DFT (PBEsol) run on ZnInGe3 [Cm] (remark: doubtful) finished: DOS within ~0.2 eV of EF = 0.286 states/eV per atom